DFT results

Ca2Pd (I4/mmm) was studied in SevenNet-0 (machine-learned potential), where its ΔEf equals -0.49 eV/atom.